DFT results

Within PBEsol+U, the Br_Se defect (site 2 of 4) in Cd3Zn5Se4Te4 (space group R3m, No. 160) (dopant: Br, 25%) (remark: doubtful) is found to have a net spin moment of the cell of 0.134 μB and a largest spin moment on one atom of 0.029 μB.